HSE06 hybrid DFT predicts that the complex formed by calcium replacing gallium and calcium replacing gallium in hexagonal gallium mononitride (charge -1, spin 1/2, about Cs symmetry, nucleus: Ga with 4 N at 1.94 to 1.96 Å, 3.36 Å from the atom with the most spin) (remark: the isotropic part lacks core polarization) has a ⁶⁹Ga A-tensor eigenvalue of least magnitude of -8.10 MHz, a ⁶⁹Ga A-tensor eigenvalue of intermediate magnitude of -9.32 MHz and a ⁶⁹Ga principal hyperfine coupling constant (largest in magnitude) of -9.63 MHz.